DFT results

Within HSE06, a neutral O vacancy in a sheet of ZrP2O6F2 (33-atom cell) (remark: doubtful) is found to have a conduction band minimum below the vacuum level of 3.26 eV.
The (010) surface of Cs2LiSb [Cmcm] (17.5 Å film) was studied in rev-vdW-DF2, where its conduction band minimum below the vacuum level equals 2.21 eV.
Within EV93, the (100) surface of ZrS2 [P21/m] (9.6 Å film) is found to have a conduction band minimum below the vacuum level of 4.33 eV.
Within TASK, a thin film exposing the (110) face of SrTcO3 (film thickness ~10 Å, plane indexed on the ordered lattice) is found to have a conduction band minimum below the vacuum level of 2.63 eV.
Within HISS, a (10-11) slab of SrMg2As2 [P-3m1, #164] (6.8 Å thin film) is found to have a conduction band minimum below the vacuum level of 1.95 eV.
Within PBEsol, a (001) slab of RbHgSbSe3 [P21/c, #14] (8.4 Å thin film) is found to have a conduction band minimum below the vacuum level of 2.93 eV.
Within HSE03, a (11-20) slab of Pb2CdSn2S5 [R-3m, #166] (8.1 Å thin film) is found to have a conduction band minimum below the vacuum level of 3.24 eV.
Within HISS, a (11-20) slab of CsScCdBr6 [P312, #149] (3.5 Å thin film) is found to have a conduction band minimum below the vacuum level of 2.49 eV.
Within SOGGA, a (001) slab of BiAlO3 [Pcca, #54] (9.8 Å thin film) is found to have a conduction band minimum below the vacuum level of 3.34 eV.
Within BEEF-vdW, the (100) surface of MgCd2SSe2 [Cmc21] (18.9 Å film) is found to have a conduction band minimum below the vacuum level of 4.54 eV.
The (100) surface of CsAgCdTe2 [I-4m2] (6.8 Å film) was studied in HSE06, where its conduction band minimum below the vacuum level equals 3.13 eV.
A (11-20) slab of ordered Cd0.2Hg0.6Zn0.2Te [R3m, #160] (9.1 Å thin film) was studied in BEEF-vdW, where its conduction band minimum below the vacuum level equals 4.33 eV.
A (100) slab of Lu2Te3 [Fddd, #70] (8.4 Å thin film) was studied in HSE06, where its conduction band minimum below the vacuum level equals 3.79 eV.
A (010) slab of VRuO3 [P-1, #2] (8.5 Å thin film) was studied in HSE06 (remark: doubtful: the run may have ended in a false, metastable or unconverged electronic or spin state), where its conduction band minimum below the vacuum level equals 4.10 eV.
Within LDA, a (11-20) slab of CsLuTe2 [R-3m, #166] (8.8 Å thin film) is found to have a conduction band minimum below the vacuum level of 2.72 eV.
Within TASK, a sheet of W2Mo3Se10 is found to have a conduction band minimum below the vacuum level of 3.70 eV.
Within HSE06, a (11-20) slab of ordered In0.25Ga0.75As0.25Sb0.75 [R3m, #160] (10.8 Å thin film) is found to have a conduction band minimum below the vacuum level of 3.90 eV.
Within r²SCAN, a (11-20) slab of CuInO3 [R3m, #160] (5.1 Å thin film) is found to have a conduction band minimum below the vacuum level of 5.52 eV.
Within r²SCAN, a (11-20) slab of VO [R-3m, #166] (5.3 Å thin film) (remark: doubtful) is found to have a conduction band minimum below the vacuum level of 2.73 eV.
A sheet of CdClI [P21/m] (2 layers) was studied in rVV10, where its conduction band minimum below the vacuum level equals 4.20 eV.
A (010) slab of Cs2PdS2 [Immm, #71] (14.7 Å thin film) was studied in r²SCAN, where its conduction band minimum below the vacuum level equals 2.90 eV.
Within rev-vdW-DF2, a (110) slab of RbAg3Te2 [C2/m, #12] (13.0 Å thin film) is found to have a conduction band minimum below the vacuum level of 3.46 eV.
Within SG4, the (100) surface of Mg5S4Se [I4/mmm] (7.4 Å film) is found to have a conduction band minimum below the vacuum level of 3.35 eV.
Within HSEsol+SOC, a (001) slab of LaBrI2 [P21/m, #11] (15.0 Å thin film) is found to have a conduction band minimum below the vacuum level of 3.54 eV.